TiNb3Ga2 (space group Cmmm, orthorhombic), (0 1 0) facet, 13.0 Å slab
functional: HSE06
remark: doubtful: it includes the strain energy of another functional's geometry
specific surface energy: 1.78 J m-2

MgCdZn3Te5 (space group Imm2), (100) surface, 6.6 Å film
functional: PBEsol
specific surface energy: 0.34 J m-2

Sc5Si2Te2 (space group Cmce), (100) surface, 14.2 Å film
functional: r²SCAN
specific surface energy: 0.43 J m-2

CuZn2Al (space group Pmmn, orthorhombic), (1 0 0) facet, 8.6 Å slab
functional: r²SCAN
specific surface energy: 0.81 J m-2

BaMnRuP2 (space group I-4m2, tetragonal), (1 0 0) facet, 7.8 Å slab
functional: SevenNet-l3i5 (machine-learned potential)
specific surface energy: 0.88 J m-2

KHO (space group P2_1/c, monoclinic), (0 1 0) facet, 5.9 Å slab
functional: r²SCAN+rVV10
specific surface energy: 0.47 J m-2

Mn2Co3Si (space group Cmmm, orthorhombic), (0 1 0) facet, 6.0 Å slab
functional: PET-OMat-S (machine-learned potential)
specific surface energy: 2.07 J m-2

Cr2Hf2C3 (space group C2/m, monoclinic), (0 0 1) facet, 4.8 Å slab
functional: PET-OMat-S (machine-learned potential)
specific surface energy: 2.15 J m-2